Computed values

At the r2SCAN+D4 level, a (1 1 0)-oriented cubic SrAuP surface (space group P2$_{1}$3, No. 198) (thickness t = 9.3 Å) shows a CBM depth below vacuum of 1.8 eV.